[r²SCAN+rVV10] ordered InTe0.5S2.5 (#164): formation energy = -0.28 eV/atom
[r²SCAN+U] Cs23Ti12O35 (#8): formation energy = -2.58 eV/atom
[r2SCAN meta-GGA] Mn2Ir (#123): formation energy = -0.34 eV/atom
[r²SCAN+rVV10] InSbSiSe5 (P21/c): formation energy = -0.49 eV/atom
[r2SCAN meta-GGA] Co5Ga4 (#139): formation energy = -0.14 eV/atom
[r2SCAN meta-GGA] Y3HfPt4PbBi3 (#215): formation energy = -1.06 eV/atom
[HSE06 hybrid DFT] ZnBeSiO4 (#146): formation energy = -2.53 eV/atom
[r²SCAN+rVV10] Er(OH)Se (#14): formation energy = -2.22 eV/atom
[r2SCAN meta-GGA] LaTa2NbN6 (#14): formation energy = -1.35 eV/atom
[r²SCAN+rVV10] CrNbRuSe6 (#12): formation energy = -0.72 eV/atom
[r2SCAN meta-GGA] SrCoMnN2 (Pc): formation energy = -0.42 eV/atom
[r2SCAN meta-GGA] MgInO2 (P42/mmc): formation energy = -1.94 eV/atom
[r²SCAN+rVV10] TiAuP (#6): formation energy = -0.84 eV/atom
[r²SCAN+U+rVV10] BiNi2AlO6 (#146): formation energy = -1.67 eV/atom
[r2SCAN meta-GGA] BaMn2BiAs (I4mm): formation energy = -0.75 eV/atom
[r2SCAN meta-GGA] GaSi5 (#36): formation energy = 0.02 eV/atom
[r²SCAN+rVV10] Li3Mg6Sb3N2 (#164): formation energy = -0.52 eV/atom
[r²SCAN+rVV10] Bi3NbO5 (#7): formation energy = -1.73 eV/atom
[r2SCAN meta-GGA] CsFeMoO5 (Cmc21): formation energy = -2.03 eV/atom
[r2SCAN meta-GGA] WIr3Si4 (P-6m2): formation energy = -0.28 eV/atom
[HSEsol] Na4Li7Cu3SnTe9 (#20): formation energy = -0.79 eV/atom
[r²SCAN+rVV10] SiTeO5 (I-4): formation energy = -1.81 eV/atom
[r2SCAN meta-GGA] Mo3N4 (#14): formation energy = -0.49 eV/atom
[r2SCAN meta-GGA] Ba3Zn2Sc2P2O5 (#139): formation energy = -2.55 eV/atom
[r2SCAN meta-GGA] SmN (#225): formation energy = -1.73 eV/atom; vs lab value: formation enthalpy = -330 kJ/mol (rock salt)
[r2SCAN meta-GGA] MnRhIr (#123): formation energy = -0.30 eV/atom
[r2SCAN meta-GGA] B4C (#36): formation energy = -0.12 eV/atom; vs lab value: B4C (R-3m): formation enthalpy = -71 kJ/mol (298 K)
[r²SCAN+rVV10] ordered In0.75Ga0.25Bi (#215): formation energy = -0.02 eV/atom
[r2SCAN meta-GGA] MgFeGa (Pmma): formation energy = -0.10 eV/atom
[r2SCAN meta-GGA] LaSc3InN5 (P3): formation energy = -1.55 eV/atom
[r²SCAN+rVV10] CrZn3P4 (#12): formation energy = -0.08 eV/atom
[r2SCAN meta-GGA] BeP2 (I41/amd): formation energy = -0.34 eV/atom